hexagonal K₂HfH₆ in P-62m, no. 189 by r²SCAN shifted to the HSE06 gap -> refractive index at 589 nm (across c) 1.90, refractive index at 589 nm (along c) 1.99
monoclinic PtZn₂Ga in C2/m, no. 12 by r²SCAN -> absorption of a small sphere in water (400 to 700 nm) 13 μm²/μm³, absorption of a small sphere in water (700 to 1350 nm) 6.4 μm²/μm³
Ba2Ga3Sn in Fmmm, 119Sn Mössbauer spectrum by r²SCAN -> isomer shift against CaSnO3 or SnO2 (Sn) 1.87 mm/s, quadrupole splitting (Sn) 0.92 mm/s, field gradient Vzz (Sn) -11.0 ×10²¹ V/m², field gradient's asymmetry (Sn) 0.15
monoclinic PtAu₈Zn₂ in C2/m, no. 12 by r²SCAN -> electrons per atom (filled shells, Pt 5d) 9.3, band centre from the Fermi level (filled shells, Pt 5d) -2.45 eV, electrons per atom (filled shells, Au 5d) 9.8, band centre from the Fermi level (filled shells, Au 5d) -4.60 eV, electrons per atom (filled shells, Zn 3d) 10, band centre from the Fermi level (filled shells, Zn 3d) -7.80 eV
alpha-eucryptite (LiAlSiO4) in R3 by r²SCAN -> r2SCAN gap without the coupling 5.88 eV
monoclinic VCuZn₃ in C2/m, no. 12 by r²SCAN -> electrons per atom (filled shells, V 3d) 4.2, band centre from the Fermi level (filled shells, V 3d) -1.45 eV, electrons per atom (filled shells, Cu 3d) 9.8, band centre from the Fermi level (filled shells, Cu 3d) -3.42 eV, electrons per atom (filled shells, Zn 3d) 10, band centre from the Fermi level (filled shells, Zn 3d) -7.74 eV
trigonal Sc₃P₂Te in P-3m1, no. 164 by r²SCAN (remark: metallic, and in good metals electrons carry most of the heat) -> bulk over shear modulus 1.44, longitudinal sound speed 6.33 km/s, transverse sound speed 3.80 km/s, mean sound speed 4.20 km/s, Debye temperature 455 K, minimum lattice thermal conductivity 1.0 W/(m K)
HfNiZn11 in C2/m by r²SCAN -> states at the Fermi level 0.27 per eV per atom